DFT results

- amorphous InGaZnO4 of low density (4.75 g/cm³), O atom (bonded to 1 In, 1 Ga and 2 Zn; 3.26 Å from the defect) at interstitial H (charge +1; as a hydroxyl; nearest metals Zn at 2.3 Å, Zn at 2.4 Å, In at 2.6 Å, Zn at 2.7 Å and Ga at 2.9 Å): DFT-r2SCAN (remark: such values missed their lab check; a learned potential made the glass) quadrupole coupling C_Q of ¹⁷O 3.28 MHz, field-gradient asymmetry η 0.55